ZnTe (space group F-43m), Ge on Zn's site, neutral / PBEsol (remark: from a small supercell, whose images affect the defect strongly) / diagonal element of the isotropic on-site force-constant matrix of Ge: 6.3 eV/Å²